Calculated properties

Crystal  System  Method  Remark  Result
thiophene adsorbed on bare anatase TiO2(101)  coverage 0.86 per nm², intact  r2SCAN+rVV10  -  shortest bond from adsorbate S to surface Ti 2.88 angstrom; largest Δr(S–C) upon adsorption 0.011 angstrom
EtSH adsorbed on bare TiN(111), ending in Ti  coverage 1.08 per nm², intact  r2SCAN+rVV10  the slab's magnetism is unchecked; the slab's magnetism is probably much exaggerated; at best metastable, as a reacted form is lower in r2SCAN+rVV10  shortest bond from adsorbate S to surface Ti 2.43 angstrom; largest Δr(S–H) upon adsorption 0.031 angstrom; largest Δr(S–C) upon adsorption 0.031 angstrom